{"compound": "tetragonal ordered CdS0.25Se0.75", "space_group": "P-4m2, tetragonal", "method": "PET-OMAD-S (machine-learned potential)", "G_VRH [GPa]": 14.98, "E_Hill [GPa]": 41.09, "elastic tensor component C11 [GPa]": 78.76, "elastic tensor component C12 [GPa]": 33.54, "elastic tensor component C13 [GPa]": 47.59, "elastic tensor component C33 [GPa]": 64.58}
{"compound": "tetragonal Ni5Fe", "space_group": "P4/mmm, tetragonal", "method": "EAM (force field)", "G_VRH [GPa]": 75.68, "E_Hill [GPa]": 197.2, "elastic tensor component C11 [GPa]": 298.7, "elastic tensor component C12 [GPa]": 60.43, "elastic tensor component C13 [GPa]": 141.6, "elastic tensor component C33 [GPa]": 213.3}
{"compound": "cubic Ir7Fe", "space_group": "Fm-3m, cubic", "method": "SevenNet-l3i5 (machine-learned potential)", "remark": "not the ground state", "G_VRH [GPa]": 131.4, "E_Hill [GPa]": 346.9, "elastic tensor component C11 [GPa]": 425.1, "elastic tensor component C12 [GPa]": 269.6, "elastic tensor component C44 [GPa]": 186.7, "VRH Poisson's ratio": 0.320}
{"compound": "rhombohedral CuGePS", "space_group": "R3m, rhombohedral", "method": "PET-OMAD-S (machine-learned potential)", "G_VRH [GPa]": 36.70, "E_Hill [GPa]": 96.17, "elastic tensor component C11 [GPa]": 133.4, "elastic tensor component C12 [GPa]": 58.84, "elastic tensor component C13 [GPa]": 52.12, "elastic tensor component C33 [GPa]": 170.4}
{"compound": "cubic ZrBa6S8", "space_group": "Fm-3m, cubic", "method": "GGA-PBEsol", "G_VRH [GPa]": 25.32, "E_Hill [GPa]": 63.92, "elastic tensor component C11 [GPa]": 94.96, "elastic tensor component C12 [GPa]": 19.75, "elastic tensor component C44 [GPa]": 19.34, "VRH Poisson's ratio": 0.262}
{"compound": "rhombohedral SbInF6", "space_group": "R-3, rhombohedral", "method": "GGA-PBEsol", "G_VRH [GPa]": 13.00, "E_Hill [GPa]": 25.83, "elastic tensor component C11 [GPa]": 23.93, "elastic tensor component C12 [GPa]": -10.85, "elastic tensor component C13 [GPa]": 8.48}
{"compound": "monoclinic PbSi3O8", "space_group": "P2/m, monoclinic", "method": "PET-OMAD-S (machine-learned potential)", "G_VRH [GPa]": 141.4, "E_Hill [GPa]": 352.4, "VRH Poisson's ratio": 0.246, "polycrystalline longitudinal sound velocity [km s⁻¹]": 8.182, "speed of sound (shear waves, polycrystal) [km s⁻¹]": 4.750, "θD^el [K]": 747.3}
{"compound": "orthorhombic AlHf2Si2", "space_group": "Immm, orthorhombic", "method": "PET-MAD-S 1.6 (machine-learned potential)", "G_VRH [GPa]": 87.75, "E_Hill [GPa]": 216.2, "VRH Poisson's ratio": 0.232, "polycrystalline longitudinal sound velocity [km s⁻¹]": 5.326, "speed of sound (shear waves, polycrystal) [km s⁻¹]": 3.146, "θD^el [K]": 407.7}
{"compound": "CSi7", "space_group": "Pmm2", "method": "GGA-PBEsol", "G_VRH [GPa]": 68.58, "E_Hill [GPa]": 169.3, "VRH Poisson's ratio": 0.234, "Vickers hardness (empirical model) [GPa]": 10.36, "polycrystalline longitudinal sound velocity [km s⁻¹]": 8.846, "speed of sound (shear waves, polycrystal) [km s⁻¹]": 5.211}
{"compound": "chalcopyrite SnMgSb2", "method": "PET-OMAD-S (machine-learned potential)", "G_VRH [GPa]": 19.22, "E_Hill [GPa]": 50.14, "elastic tensor component C11 [GPa]": 61.61, "elastic tensor component C12 [GPa]": 35.09, "elastic tensor component C13 [GPa]": 33.58, "elastic tensor component C33 [GPa]": 56.94}
{"compound": "rhombohedral Sc2Se3", "space_group": "R-3c, rhombohedral", "method": "PET-MAD-S 1.6 (machine-learned potential)", "G_VRH [GPa]": 34.27, "E_Hill [GPa]": 88.36, "elastic tensor component C11 [GPa]": 109.7, "elastic tensor component C12 [GPa]": 47.87, "elastic tensor component C13 [GPa]": 49.60, "elastic tensor component C33 [GPa]": 115.7}
{"compound": "orthorhombic Li3Sb", "space_group": "Immm, orthorhombic", "method": "PET-OMAD-S (machine-learned potential)", "G_VRH [GPa]": 22.66, "E_Hill [GPa]": 55.22, "VRH Poisson's ratio": 0.219, "polycrystalline longitudinal sound velocity [km s⁻¹]": 4.257, "speed of sound (shear waves, polycrystal) [km s⁻¹]": 2.554, "θD^el [K]": 326.9}